Calculated properties

Task: estimate the PET-MAD-S 1.6 (machine-learned potential) result for Al$_{5}$N$_{2}$As$_{3}$ (space group R3m, no. 160) (on the lattice of Al5N2P3).
Answer: lowest zone-center optical phonon frequency (negative if imaginary) 45.77 cm^-1

Task: estimate the r2SCAN+D3(BJ) result for ordered Al$_{0.5}$Ga$_{0.5}$P (space group Pmn2$_{1}$, no. 31).
Answer: frequency of the highest optical mode at Γ in the computed cell 470.1 cm^-1 and energy of mixing ΔE$_{mix}$ (reference states: AlP and GaP, both in space group P42/mnm) 4.215 meV atom⁻¹